Computed values

At the DFT (PBEsol) level, SnCaK₂O₄ in P2/m shows a ΔEf of -2.0 eV/atom. According to HSE06+D3, C₈O₄Te₂ in Pnnm (under biaxial strain of +1% in the (001) plane) has an a-axis length of 4.459 Å, a length of lattice vector c of 12.08 Å, a calculated density of 2.860 g/cm3, a mean NN distance of 1.379 Å, a minimum first-shell coordination distance d_min of C of 1.205 Å and a maximum first-shell bond length around carbon of 1.490 Å. According to DFT (PBEsol), InCr₄Te₈ in F4̄3m (ferromagnetic alignment) has a DOS within ~0.4 eV of EF of 0.329 states/eV per atom, a spin polarisation of the electronic states near the Fermi level of 59.91 % and a maximum local spin moment of 2.914 Bohr magnetons. According to r2SCAN-L, A15 PtCr₃ (under biaxial strain of +2.25% in the (111) plane) has a DOS within ~0.2 eV of EF of 1.555 states/eV per atom, an E_strained − E_unstrained of 8.538 meV atom⁻¹ and a direction-averaged in-plane stress σip (positive for tension) of 4.881 GPa.